compound & space group & functional & unscreened plasma frequency [eV] & RMS Fermi velocity [×10⁵ m/s] & product of electrical resistivity ρ and carrier mean free path λ [×10⁻¹⁶ Ω m²] & lowest free-carrier plasma energy [eV] & highest plasma frequency ωp in any direction [eV] & product of resistivity and electron mean free path along the most favourable axis [×10⁻¹⁶ Ω m²] \\
\hline
Ga5Ag4Ca2 & Immm, orthorhombic & DFT-r2SCAN & 4.27 & 6.62 & 20.0 & 2.97 & 5.22 & 13.8 \\
RhHoGe2 & Immm, orthorhombic & DFT-r2SCAN & 3.28 & 5.66 & 26.8 & 1.93 & 4.88 & 12.6 \\
Ni6AsP & Amm2, orthorhombic & DFT-r2SCAN & 3.98 & 3.08 & 10.4 & 3.34 & 4.73 & 8.21 \\
In9Rh4Mg11 & Cmmm, orthorhombic & DFT-r2SCAN & 4.19 & 6.01 & 18.7 & 3.40 & 4.84 & 15.2 \\
Sn6IrY2 & Cmmm, orthorhombic & DFT-r2SCAN & 4.29 & 6.70 & 18.7 & 3.17 & 5.24 & 13.2 \\
NiCrY2Si2C & Cm, monoclinic & DFT-r2SCAN & 2.26 & 2.63 & 26.8 & 1.96 & 2.44 & 22.4 \\
CaIr2In5 & Immm & DFT-r2SCAN & 4.12 & 5.97 & 18.2 & 3.73 & 4.71 & 14.1 \\
Al2Ni7La3 & R-3m, rhombohedral & DFT-r2SCAN & 2.79 & 2.95 & 20.1 & 2.42 & 3.42 & 13.1 \\
KCuAm2S4 & Cmcm & DFT-r2SCAN & 1.35 & 1.70 & 49.9 & 0.91 & 1.83 & 30.8 \\
Sc4Y3S8 & C2/m, monoclinic & DFT-r2SCAN & 4.14 & 5.81 & 18.0 & 4.10 & 4.17 & 17.6 \\
CrV11B8 & P2/m, monoclinic & DFT-r2SCAN & 3.48 & 4.35 & 18.3 & 2.90 & 4.10 & 13.3 \\
RuCeAsO & P4/nmm, tetragonal & DFT-r2SCAN & 1.83 & 1.78 & 41.1 & 0.56 & 2.20 & 30.5 \\